When the reaction YCl3(AsH3)(g) → YCl3(g) + AsH3(g) is calculated with ωB97M-V//ωB97X-D3(BJ) (remark: not checked against measurements), the bond strength (BDE, 0 K) is 0.71 eV.

When the RuF5 + Si2H6 → RuHF4 + SiH3SiH2F ligand-exchange transition state in the gas phase (quartet path) is calculated with ωB97X-D3(BJ), the breaking Ru–F bond length is 1.95 Å, the order of the breaking ruthenium-fluorine bond from Mayer analysis is 0.49, the breaking Si–H bond length is 1.74 Å, the order of the breaking silicon-hydrogen bond from Mayer analysis is 0.37, the r(Ru–H) for the bond being formed is 1.70 Å and the MBO of the forming Ru–H bond is 0.55.

When the initial uptake of RuO4 after the inhibitor trimethoxy(phenyl)silane (100 Pa; a full layer wherever it stays) on clean (100) face of TiN versus amorphous Si3N4 carrying 4.3 NH2 and 4.3 NH groups per square nanometer (gas-phase precursor at a pressure of 10 Pa) is calculated with transition-state theory on rev-vdW-DF2//r2SCAN+rVV10 (no better than guessing on published processes) (remark: this method missed its lab check on sticking probabilities; first steps on ideal surfaces, not a film's selectivity; one patch of a glass that a learned potential made; the limits are for a further step that takes 1 s or no time; the slab has a lower form; this approach missed its lab check on selectivity; uptake on TiN(100) may be too high), the lower bound on log10 of the TiN(100):Si3N4 uptake-rate ratio at 350 °C is 7.8 and the upper limit of log10 of the uptake rate on TiN(100) over that on Si3N4 at 350 °C is 10.1.

When a-HfO2 (6.7 OH/nm²) with 0.8 HCl/nm² adsorbed (1.20 nm² surface cell) is calculated with r2SCAN+rVV10 (remark: a rebuilt layer, which a real surface needn't reach; one patch of a glass that a learned potential made), the ⟨q_Bader⟩, added Cl, CN_Hf = 1 is -0.76 e and the d_Cl-Hf (avg.), added Cl bound to 1 Hf is 2.610 Å.

When an H atom (of a hydroxyl; nearest O at 0.971 and 2.08 Å; its O has Ga at 1.92 Å (which has 5 O), In at 2.18 Å (5 O)) at interstitial H (charge -1; as a hydroxyl; nearest metals Ga at 2.4 Å, In at 2.7 Å, Ga at 2.7 Å, In at 2.9 Å and Ga at 3.2 Å) in amorphous InGaZnO4 cooled from the melt at 3 K/ps is calculated with DFT (r2SCAN) (remark: such values missed their lab check, which had only other elements; a learned potential made the glass; it may ionize in a larger cell; metals trap two of the electrons, and in HSE06 such forms are almost never as stable as charge +1), the quadrupolar coupling C_Q(²H) is 0.276 MHz and the EFG asymmetry parameter η is 0.09.

When one CO2 molecule in densified amorphous SiO2 (at one cell's bottleneck, in a ring of 8 Si and 8 O atoms, centred 2.11 Å from the nearest atom of the undisturbed glass, closest contact C to O 2.43 Å) is calculated with r2SCAN+rVV10 (remark: the glass is a bond-switching model; a lower path may be missing), the hopping distance for the barrier crossing is 4.6 Å, the Δr_max of the glass atoms (initial to final state of the jump) is 0.6 Å, the barrier height of that single hop above the higher of its two minima, at coarser numerical settings is 0.60 eV and the saddle-point energy of that single hop relative to its lower-energy endpoint (lower-precision settings) is 2.48 eV.

We ran ωB97M-V//ωB97X-D3(BJ) on the gas-phase dissociation BH2(vinyl)⁻ → BH2 + C2H3⁻ (remark: not checked against measurements) and found that its dissociation energy D_0 is 4.68 eV.

We ran r2SCAN+rVV10 on H-saturated Si(110) (one H bonded to each top Si atom) after 2.4 HF per nm² have been adsorbed (1.25 nm² surface cell) (remark: a rebuilt layer, which a real surface needn't reach) and found that its number of broken back bonds per cell is 3.

When the gas-phase dissociative ionization e⁻ + Ta(O)H2 → Ta(O)H + H⁺ + 2 e⁻ is calculated with B2GP-PLYP-D3(BJ)//ωB97X-D3(BJ) (remark: not checked against measurements; a ground state's spin is unsure), the 0 K thermochemical threshold energy is 16.82 eV.

When the gas-phase dissociative ionization e⁻ + Mo(dmae) → Mo⁺ + dmae + 2 e⁻ (dmae: 2-dimethylaminoethoxo) is calculated with CCSD(T)//ωB97X-D3(BJ) (remark: not checked against measurements), the 0 K thermochemical threshold energy is 10.53 eV.

When an isolated system of one neutral chromium atom and one neutral strontium atom (state: lowest found, ratio: interaction energy / unscreened nuclear repulsion energy) is calculated with scalar-relativistic r2SCAN (remark: not checked against measurements), the screening function φ(0.25 Å) is 0.181, the screening function φ(0.3 Å) is 0.143, the screening function φ(0.35 Å) is 0.113, the screening function φ(0.4 Å) is 0.0887, the screening function φ(0.45 Å) is 0.0711 and the screening function φ(0.5 Å) is 0.0582.

When H2 adsorbed on a full inhibitor layer of aniline (bound by aniline + OH* → C6H6N* + H2O; 3.6 per nm²) on wurtzite CoO(0001) with 5.7 bridging OH per nm² (a model of native cobalt oxide) (1.40 nm² supercell) is calculated with r2SCAN+rVV10 (remark: this method missed its lab check on layers' densities and losses; includes a rearrangement of the surface; the reference surface relaxed to a lower form), the ΔE_ads for the molecularly adsorbed state (negative = stable) is -0.07 eV.

We ran rev-vdW-DF2//r2SCAN+rVV10 on the etch step CH2F2(g) → CH2F (on 1 O and 1 Sr) + F (on 2 Sr) (CH2F2 breaking its C-F bond) on (001)-oriented tetragonal SrTiO3 with a clean SrO-terminated surface (1.21 nm² surface cell) (remark: not checked against measurements) and found that its activation energy from the adsorbed state is 1.74 eV, its energy of the transition state relative to the isolated reactants is 1.27 eV and its transition-state energy relative to the final state, ETS − EFS is 3.54 eV.

We ran DFT (PBEsol) on Nb5B6 (Cmmm) (r2SCAN structure, axes a < c < b) and found that its ballistic-limit conductance per cross-sectional area, current crossing the (001) plane is 0.573 ×10¹⁵ S/m², its ballistic-limit conductance per cross-sectional area, current crossing the (100) plane is 0.635 ×10¹⁵ S/m², its ballistic-limit conductance per cross-sectional area, current crossing the (010) plane is 0.589 ×10¹⁵ S/m², its ballistic-limit conductance per cross-sectional area, current crossing the (110) plane is 0.635 ×10¹⁵ S/m², its ballistic-limit conductance per cross-sectional area, current crossing the (101) plane is 0.589 ×10¹⁵ S/m² and its ballistic-limit conductance per cross-sectional area, current crossing the (011) plane is 0.573 ×10¹⁵ S/m².

We ran r2SCAN+rVV10 on wurtzite GaN with Gd on 16.7% of the cation sites ((0001) film at -1% biaxial strain, one quasi-random Ga40Gd8N48 cell, single domain) (remark: not checked against measurements) and found that its elastic modulus C11 is 293 GPa, its elastic modulus C12 is 142 GPa, its elastic modulus C13 is 117 GPa, its elastic modulus C33 is 304 GPa and its elastic modulus C44 is 70 GPa.

When a Cl atom (bonded to Hf, and to Ti of the surface; one of 4 alike) of intact adsorbed HfCl4 on bare, unpassivated (100) TiN (0.86 nm⁻² coverage) is calculated with RPBE ΔSCF on r2SCAN+rVV10 geometries (remark: its lab check passed, but had no case like this), the binding energy of the Cl 2p3/2 photoemission line (zero at the Fermi level, calibrated using one measured line) is 199.61 eV.

We ran ωB97M-V//ωB97X-D3(BJ) on gaseous IrCl(CO)3 (name: tricarbonylchloroiridium) and found that its Ir 5d character of the vertically ionized orbital is 80 %, its Ir 6s character of the vertically ionized orbital is 17 % and its r_rms (ionized orbital, vertical ionization) is 1.2 Å.

When the formation of GaCl(OH)2(H2O) and SbH3 from HCl and Ga(OH)2(SbH2)(H2O) in aqueous solution (solutes in molecular (undissociated) form, 1 M in pure water, implicit solvation only) is calculated with ωB97M-V/SMD//B3LYP-D4 (remark: checked against only a few measurements), the Gibbs free energy change for the reaction at 25 °C is -64.1 kJ mol⁻¹ and the reaction energy (electronic, no ZPE or thermal corrections) is -60.1 kJ mol⁻¹.

When V_W point defect in a suspended 2H-WTe2 monolayer is calculated with r2SCAN+rVV10 with spin–orbit coupling (remark: such values missed their lab check), the (+/0) donor level above the valence band is -0.16 eV, the donor ionization energy (+/0) is 1.02 eV, the position of the +1/0 defect transition level relative to E_vac is -4.75 eV, the acceptor ionization energy (0/-) is 0.46 eV, the (0/-) acceptor level below the conduction band is 0.40 eV and the position of the 0/-1 defect transition level relative to E_vac is -4.13 eV.

When an In atom (neighbours O at 2.05, 2.13, 2.14, 2.21, 2.34 and 2.41 Å; nearest metal In at 3.09 Å; 5.46 Å from the defect) at an O vacancy (charge +1; the missing O was bonded to 2 In and 1 Ga; nearest metals Ga at 1.9 Å, In at 2.1 Å, In at 2.7 Å, Ga at 3.5 Å and Ga at 3.5 Å) in amorphous In-Ga-O with In:Ga = 1:2 is calculated with LAK on r2SCAN geometries (remark: a learned potential made the glass; this form is never the stable one in HSE06), the site-projected s spin magnetisation (PAW sphere) is 0.001 electrons, the atomic p spin population (PAW sphere) is 0.001 electrons and the d-projected spin population within the atomic PAW sphere is 0.001 electrons.

When an ordered monolayer of the alcohol C18H38O (R-OH → RO* + H*, R = octadecyl, H* on a surface anion) on pristine (0001) face of the α polymorph of Al2O3 (coverage 2.56 molecules nm⁻², 1 per surface cell) is calculated with r2SCAN+rVV10 on rev-vdW-DF2 geometries (remark: not checked against measurements), the monolayer formation energy per molecule from the uncoated substrate and the vapor (negative values favorable) is -3.22 eV.

We ran DFT (r2SCAN) on an O vacancy close to the SiO2/GaN interface for the two polar orientations of GaN (interface 2 between GaN (N face, (000-1)) and amorphous SiO2, 4.8 Å into the SiO2, 2 Si nearest neighbours, EF at VBM (GaN), with respect to O2 molecules) (remark: one site in one model; not checked against measurements) and found that its defect formation energy in charge state +1 is 5.14 eV and its defect formation energy in charge state 0 is 5.56 eV.

When solid Si8H8O12 (SMILES O1[SiH]2O[SiH]3O[SiH]4O[SiH]1O[SiH]1O[SiH](O2)O[SiH](O3)O[SiH](O4)O1) (molecular crystal, space group R-3, Z = 1 in the primitive cell) is calculated with rev-vdW-DF2 (remark: this method missed its lab check on differences between like compounds; melting and decomposition are ignored; this functional's sublimation energies depend on the pseudopotentials), the decimal logarithm of the saturated vapour pressure in Pa at 25 °C is -4.1, the decimal logarithm of the saturated vapour pressure in Pa at 125 °C is 0.8, the decimal logarithm of the saturated vapour pressure in Pa at 175 °C is 2.4, the decimal logarithm of the saturated vapour pressure in Pa at 225 °C is 3.6 and the sublimation temperature at 1 Torr vapor pressure is 439 K.

We ran RPBE on a single W adatom on a single pseudomorphic layer of Re on Ru(0001) (remark: not checked against measurements; the added element's arrangement is assumed) and found that its ΔE_hop, easy direction is 0.505 eV.

We ran binary-encounter-Bethe (BEB) theory on Hartree-Fock orbitals with an ωB97M-V threshold on gaseous Ta(SiH3)Cl4 (name: tetrachloro(silyl)tantalum) (remark: not checked against measurements; Hartree-Fock's electronic state may differ from DFT's) and found that its 70 eV total electron ionisation (EI) cross-section is 19.7 Å², its 100 eV total electron ionisation (EI) cross-section is 18.9 Å², its 200 eV total electron ionisation (EI) cross-section is 14.7 Å², its 500 eV total electron ionisation (EI) cross-section is 8.43 Å² and its 1000 eV total electron ionisation (EI) cross-section is 5.06 Å².

When the H-transfer step from adsorbed CH3N(CH2)CH2 to the Mo(110) surface, CH3N(CH2)CH2* → CH3N(CH)CH2* + H* is calculated with rev-vdW-DF2 (remark: this method missed its lab check), the barrier height from the adsorbed reactant to the transition state is 0.61 eV.

When an isolated system of one neutral hydrogen atom and one neutral platinum atom (lowest electronic state identified) is calculated with scalar-relativistic r2SCAN, the HOMO energy at 0.3 Å is -6.13 eV, the HOMO energy at 0.35 Å is -5.95 eV, the HOMO energy at 0.4 Å is -5.75 eV, the HOMO energy at 0.45 Å is -5.59 eV, the HOMO energy at 0.5 Å is -5.45 eV and the HOMO energy at 0.6 Å is -5.28 eV.

We ran PBE0-D3(BJ) on the gas-phase reaction SnH3(OiPr) → SnH2 + iPrOH (remark: not checked against measurements) and found that its ΔH‡ (298 K), one step is 183.3 kJ mol⁻¹ and its activation entropy ΔS‡ at T = 298 K and p = 1 bar for a single step is -2 J/(mol K).

We ran HSE06 on r2SCAN+rVV10 geometries on monoclinic (P21/c) HfO2 with Sn on 6.25% of the cation sites (clamped to the polar phase's (111) plane at -2% biaxial strain, in its own lowest orientation, one quasi-random Hf30Sn2O64 cell) (remark: not checked against measurements; the monoclinic phase is strongly distorted) and found that its computed energy gap (counting any defect levels) is 5.86 eV.

When Co migration by the vacancy mechanism in Zr (P63/mmc) (on Zr's site, paired with a vacancy of Zr) is calculated with optB86b-vdW on r2SCAN geometries (remark: not checked against measurements; a lower path may be missing), the 3D migration barrier is 0.73 eV and the energy of the highest solute–vacancy exchange transition state above the lowest-energy solute–vacancy pair is 0.73 eV.

When the point defect Zr_Ca in CaF2 (Fm-3m) is calculated with hybrid DFT (HSE06), the zero-phonon line for hole capture in charge state +1 is 6.21 eV, the relaxation energy for hole capture in charge state +1 is 1.71 eV, the average phonon energy ⟨ħω⟩ for hole trapping at a defect of charge +1 is 55 meV, the lower bound to the Huang-Rhys S factor for hole capture at a centre in charge state +1 is 31.0, the crossing-point barrier for nonradiative multiphonon hole capture by the center in charge state +1 is 2.97 eV and the peak photon energy emitted if hole capture by the +1 charge state is radiative is 4.50 eV.

When the gas-phase dissociative ionization e⁻ + Ta(O)Me2 → Ta(O)Me⁺ + CH3 + 2 e⁻ is calculated with ωB97M-V//ωB97X-D3(BJ) (remark: not checked against measurements), the 0 K thermochemical threshold energy is 10.74 eV.